Simulation summary

- ordered BiSbTe0.5Se2.5, two-dimensional (2D) nanosheet: PBEsol enthalpy of mixing from the two-dimensional end members BiSbTe3 and BiSbSe3 of the same structure type 20.60 meV atom⁻¹
- BiSbTe2Se, sheet: CHGNet 0.3.0 (machine-learned potential) enthalpy of mixing from the two-dimensional end members BiSbTe3 and BiSbSe3 of the same structure type -7.832 meV atom⁻¹
- ordered BiSbTe1.5Se1.5, two-dimensional (2D) nanosheet: PBEsol enthalpy of mixing from the two-dimensional end members BiSbTe3 and BiSbSe3 of the same structure type 15.64 meV atom⁻¹